Calculated properties

1. (11-20) ScCuTe2 surface [P3m1, trigonal], 8.5 Å thick film: DFT (PBE) γ_surf 0.36 J/m^2
2. 1T-SnSe2 [P-3m1], sheet, 3 layers: PBE+D3(BJ) cleavage energy 0.38 J/m^2
3. (001) cubic ruthenium ditelluride surface, 12.9 Å thick film: DFT (PBEsol) E_vac − E_VBM 4.90 eV
4. HfZrN2 [P4/mmm], (110) surface, 9.1 Å film: DFT (PBE) average nearest-neighbor distance ⟨dNN⟩ 2.218 angstrom, film thickness (nucleus to nucleus) 7.011 angstrom, shortest interatomic distance 2.139 angstrom
5. (100) NbReSi4 surface [C2/m, monoclinic], 7.9 Å thick film: DFT (PBE) γ_surf 1.91 J/m^2
6. B2 PdCu [Pm-3m, cubic], Co substituting for Cu (Co_Cu), 1 out of 16: DFT (PBEsol) substitutional energy 0.55 eV
7. SnSSe [P2_1/m, monoclinic], atomically thin sheet, 2L: PBE+D3(BJ) cleavage energy 0.35 J/m^2
8. SnSi3CGe3 [R3m, rhombohedral], neutral Ge vacancy (V_Ge) (site 1 of 3), simulation box of 32 atoms: optB88-vdW average DOS within approximately ±0.4 eV of the Fermi level 0.190 states/eV per atom
9. (010) W5Mo surface [Cmmm, orthorhombic], 4.5 Å thick film: DFT (PBE) E_vac − EF 4.54 eV
10. alpha-titanous chloride, atomically thin sheet, layer number N = 1: PBE+D3(BJ) E_vac − EF 5.21 eV
11. Sn3SSe5, neutral Se vacancy (V_Se) (site 1 of 5) in a sheet, simulation box of 27 atoms: HSEsol (remark: doubtful) conduction band minimum below the vacuum level 4.90 eV
12. SnCdSeTe [R3m, rhombohedral]: SCAN average DOS within approximately ±0.4 eV of the Fermi level 0.162 states/eV per atom
13. (100) Si2CGe surface [Pmn2_1, orthorhombic], 10.0 Å thick film: DFT (PBE) average nearest-neighbor distance ⟨dNN⟩ 2.006 angstrom, film thickness (nucleus to nucleus) 9.869 angstrom, shortest interatomic distance 1.790 angstrom
14. PdBiSb [P-1]: PET-OMat-S (machine-learned potential) ΔHf -0.23 eV atom⁻¹
15. TiRhCoAl [P4mm, tetragonal]: optB88-vdW average DOS within approximately ±0.2 eV of the Fermi level 0.643 states/eV per atom, mean carrier speed at the Fermi energy 2.610 10⁵ m/s
16. Co2ZrSi2 [Fmmm, orthorhombic], neutral Co vacancy (V_Co), -1% biaxial strain in the (110) plane of the ordered structure, 25-atom supercell, referenced to the pure elements: DFT (PBE) defect formation energy 1.37 eV
17. wurtzite AlN [P63mc], neutral H interstitial, 48-atom cell: r2SCAN meta-GGA net spin magnetisation per cell 1 μB, maximum site-projected spin moment 0.464 μB
18. theta-Al2Cu [I4/mcm]: DFT (PBEsol) average DOS within approximately ±0.4 eV of the Fermi level 0.345 states/eV per atom
19. CdHfO3 [R3c], (11-20) surface, 11.0 Å film: DFT (PBEsol) E_vac − E_VBM 6.39 eV
20. GaAlAsSb [R3m]: DFT (PBEsol) (remark: doubtful) elastic modulus C44 29.20 GPa, νH 0.279, empirical-model Hv 4.554 GPa, polycrystalline longitudinal sound velocity 4.584 km s⁻¹, vt (polycrystal) 2.537 km s⁻¹, ΘD (elastic) 284.1 K
21. SrSnNCl [R3m], Tl substituting for Sr, 14.3% Tl: PBE+D3(BJ) calculated widest band gap in the vicinity of the Fermi level 1.073 eV, calculated ε(lowest unoccupied) − ε(highest occupied) 0.076 eV
22. (11-20) SiGe surface [P3m1, trigonal], H-passivated thin film, t = 3.9 Å: HSE06@PBE calculated bandgap energy 2.83 eV; vs experiment: Si0.5Ge0.5 (alloy, amorphous): optical gap = 1.45 eV (film, hydrogenated a-Si,Ge:H, about 50 at.% Ge, glow discharge, Tauc plot)
23. (010) HfPtSi2 surface [Pmc2_1, orthorhombic], 13.6 Å thick film: DFT (PBE) average DOS within approximately ±0.2 eV of the Fermi level 0.560 states/eV per atom
24. Na3OCl [Pm-3m], neutral Li interstitial, 40-atom cell: r2SCAN meta-GGA calculated widest band gap in the vicinity of the Fermi level 2.548 eV, calculated ε(lowest unoccupied) − ε(highest occupied) 0.000 eV
25. InGaSe2 [P6_3mc, hexagonal]: GLLB-SC electron effective mass 0.11 m₀
26. chalcopyrite ZnSnP2 [I-42d]: DFT (PBEsol) lattice parameter a 5.620 angstrom, lattice parameter c 11.28 angstrom, density ρ 4.588 g cm⁻³, average nearest-neighbor distance ⟨dNN⟩ 2.399 angstrom, shortest interatomic distance 2.360 angstrom; vs experiment: a = 5.65, c = 11.3 Å (chalcopyrite, 298 K), density = 4.53 g/cm³ (chalcopyrite, from lattice constants)
27. (110) zinc-blende gallium monoarsenide surface, 4.0 Å thick film: HSE03 calculated bandgap energy 2.07 eV; vs experiment: bulk GaAs (F-43m): band gap = 1.43 eV (bulk)
28. (0001) C40 niobium disilicide surface [P6_422, hexagonal], 13.2 Å thick film: DFT (PBE) average DOS within approximately ±0.2 eV of the Fermi level 0.692 states/eV per atom
29. NiZnInBi [P3m1, trigonal]: DFT (PBEsol) volume per atom 19.9 Å3/atom
30. In3GaSe3S [P3m1], P substituting for S, 1 in 4: DFT-LDA (remark: doubtful: it includes the strain energy of another functional's geometry) substitutional energy 1.76 eV
31. HgZnSeTe [R3m, rhombohedral]: DFT (PBEsol) (remark: doubtful) elastic modulus C44 16.36 GPa, νH 0.338, polycrystalline longitudinal sound velocity 3.298 km s⁻¹, vt (polycrystal) 1.630 km s⁻¹, ΘD (elastic) 178.9 K
32. zinc tin trioxide [C2/m, monoclinic], N substituting for O (N_O) (next to 2 Sn and 1 Zn), doped with 16.7% nitrogen: PBEsol+D3(BJ) calculated ε(lowest unoccupied) − ε(highest occupied) 0.051 eV